harmonic transition-state theory on optB88-vdW//rev-vdW-DF2 run on surface reaction SiH₂I₂_ad → SiHI₂_ad + H_ad on Si-terminated NiSi₂(111) in the presence of 15.6 coadsorbed Ni per nm², 1.15 nm² cell (remark: the same calculation in rev-vdW-DF2 missed its lab check on clean surfaces' barriers; an adsorbed state may be short-lived; it may split as it lands) finished: 200 °C forward rate constant, log10(k/s⁻¹) = 11.8, 300 °C forward rate constant, log10(k/s⁻¹) = 12.1, 400 °C forward rate constant, log10(k/s⁻¹) = 12.2
DFT (r2SCAN) run on O vacancy near the interface of SiO₂ on Si-strained Si₀.₇₅Ge₀.₂₅(001), 0.4 Å into the amorphous SiO2 from interface 1 (remark: one site in one model; shallow levels aren't counted) finished: sole stable charge state within the Si₀.₇₅Ge₀.₂₅ band gap = 0.00 e
DD-PBE0 on r2SCAN+rVV10 geometries run on TiO₂ (anatase, 16 f.u.) with Bi on 1 of the Ti sites and F on 1 of the O sites, lowest arrangement found, stress-free, space group P1 (remark: not checked against measurements; functionals give different space groups) finished: calculated band gap E_g = 2.6 eV
hybrid DFT (HSE06) run on quartz (SiO₂) in No. 154, Mg_Si-Liᵢ complex, charge +1, spin 1, about C2 symmetry, nucleus: Si with 4 O at 1.60 to 1.64 Å, 3.3 Å from the atom with the most spin, mean of 2 alike (remark: the ground state is unsure) finished: net unpaired spin inside the atomic Voronoi polyhedron = 0.000 electrons
DFT (r2SCAN) run on amorphous InGaZnO_x (In/Ga/Zn molar ratio 1/4/1), O atom (bonded to 3 Ga; 3.31 Å from the defect) at an O vacancy holding one H (charge -1; as H on metal; the missing O was bonded to 1 In, 1 Ga and 1 Zn; nearest metals Ga at 1.5 Å, In at 1.8 Å, Zn at 2.3 Å, In at 3.4 Å and Ga at 3.6 Å) (remark: not checked against measurements; a learned potential made the glass; metals trap two of the electrons, and in HSE06 such forms are almost never as stable as charge +1; without the cell's charged background, about 0.2 eV higher per unit of positive charge; with the core hole its sign may differ) finished: O 1s BE shift (initial state only) vs. mean O BE of the defect-free film = 0.06 eV, initial-state ΔBE(O 1s) vs. the same atom without the defect = -0.01 eV
DFT (r2SCAN) run on amorphous InGaZnO_x (In/Ga/Zn molar ratio 2/1/1), In atom (bonded to 6 O; 3.96 Å from the defect) at interstitial H (charge +1; as a hydroxyl; nearest metals Zn at 2.5 Å, In at 2.6 Å, Zn at 2.7 Å, Ga at 2.9 Å and Zn at 2.9 Å) (remark: not checked against measurements; a learned potential made the glass; includes a lasting rearrangement of the glass; without the cell's charged background, about 0.2 eV higher per unit of positive charge; with the core hole its sign may differ) finished: In 1s BE shift (initial state only) vs. mean In BE of the defect-free film = -0.32 eV, initial-state ΔBE(In 1s) vs. the same atom without the defect = -0.04 eV
DFT (r2SCAN) run on a-In-Ga-O (cation ratio In:Ga = 1:2), O atom (bonded to 1 In and 2 Ga; 2.81 Å from the defect) at interstitial H (charge -1; as a hydroxyl; nearest metals Ga at 2.4 Å, In at 2.6 Å, Ga at 2.7 Å, Ga at 2.8 Å and Ga at 3.1 Å) (remark: such values missed their lab check; a learned potential made the glass; metals trap two of the electrons, and in HSE06 such forms are almost never as stable as charge +1; includes a lasting rearrangement of the glass) finished: electric quadrupole coupling constant C_Q of the O-17 nucleus = 4.65 MHz, electric field gradient asymmetry parameter = 0.57
DD-PBE0 on HSE06 geometries run on HfZrO₄ in No. 7, Al_Hf-Ga_Hf complex, polar orthorhombic phase, Hf and Zr in alternate (001) planes, charge -1, spin 1/2, about C1 symmetry, nucleus: Zr with 7 O at 2.05 to 2.34 Å, 3.5 Å from the atom with the most spin (remark: this charge is never the stable one; the isotropic part lacks core polarization) finished: ⁹¹Zr anisotropic hyperfine coupling constant b (A∥ = a + 2b) = -0.37 MHz
RPBE on rescaled r2SCAN geometries run on PtAl₂ in No. 225, isolated 2.29 nm thick (110) slab, 11 atomic layers, 300 K, current along [1-10] (remark: not checked against measurements) finished: G_ball/W = 20.1 G₀/nm, conductance per unit cross-section in the ballistic limit = 0.668 ×10¹⁵ S/m², conductance per unit cross section relative to bulk in the ballistic limit = 0.772, conductivity ratio σ/σ_bulk assuming equal, constant relaxation times = 0.607
HSE06-D3(BJ)//r2SCAN+rVV10 run on F/NH-terminated β-Si₃N₄(0001) (6.0 F/nm², 6.0 NH/nm²), etch step (*N)2(*NH)SiF + HF(g) + H2O(g) → (*N)(*NH)SiF2 + *NH + H2O(g) (HF breaking the Si-N back bond (to *N), with H2O as the proton's relay), 1.50 nm² cell (remark: not checked against measurements; a better way to the gas may need less) finished: energy required to desorb the volatile reaction product = 0.42 eV
DFT (PBEsol) run on a 3-atom Zn cluster on Si(111), with one CH3 on each top Si atom, lowest form found, unreacted with the surface (remark: the same calculation in r2SCAN+rVV10 missed its lab check; may include a change of the surface itself) finished: cluster binding energy per atom vs. separated adatoms on the surface (positive = bound) = 0.20 eV, energy required to detach a single atom from the cluster onto the bare surface as an isolated adatom = 0.46 eV, energy per atom relative to the bulk metal = 1.34 eV, binding energy per atom relative to free atoms (positive = bound) = 0.24 eV
ωB97M-V/C-PCM//B3LYP-D4 run on Si(SiH₃)F₂-H + HF₂⁻ + NH₄⁺ (aq), Si-H bond cleavage (Si cluster), 3 further explicit waters, etchant at 1 mol/L, its parts already together, associative path (remark: this method missed its lab check) finished: Gibbs free energy of activation ΔG‡ at 25 °C for the greatest climb from the reactants or any previously reached minimum = 43.3 kJ mol⁻¹, log10 of the reaction rate per bond in 1/s from the Eyring equation at 25 °C with the preassociated etchant complex at 1 M = 5.2